Within r2SCAN+rVV10, a neutral Al_Ni center in orthorhombic Co2NiAgAl4 in Cmmm (32 atoms per supercell, pure elements as reference) is found to have an energy of formation of 1.86 eV.
A Cu_Zn center in LiNbO3-type zinc metatitanate (1 in every 8 substituted) was studied in HSE, where its calculated highest occupied to lowest unoccupied eigenvalue gap equals 3.401 eV, its total magnetic moment per cell equals 1 μB and its maximum atom-resolved spin moment equals 0.753 μB.
Y substituting for In in wolframite InTaO4 in P2/c (1 in 4) was studied in PET-OMat-S (machine-learned potential), where its substitutional energy equals -5.36 eV.
tetragonal Ag3InAl2Se6 in I-4 was studied in GGA-PBEsol, where its bulk modulus equals 59 GPa.
A neutral V_Zr center (14-fold site) in hexagonal Zr2In in P63/mmc (36-atom supercell, Zr-rich conditions) was studied in GGA-PBEsol, where its energy of formation equals 1.85 eV.
U2Fe2Sn in P4/mbm was studied in DFT-LDA (remark: doubtful: it includes the strain energy of another functional's geometry), where its E_form equals -0.18 eV/atom.
Within HSE, orthorhombic InAl3P2As2 in Amm2 is found to have a unit-cell parameter a of 4.006 Å, a unit cell dimension b of 8.041 Å, a cell length c of 11.36 Å, a theoretical density of 3.700 g/cm^3, a mean nearest-neighbour (NN) spacing of 2.428 Å and an average bond length from In to its 4 closest atoms of 2.549 Å.
An As_Pd center in cubic PdAl in P213 (1 in every 16 substituted) was studied in r2SCAN+SOC (remark: doubtful: it includes the strain energy of another functional's geometry), where its substitutional energy equals 2.78 eV.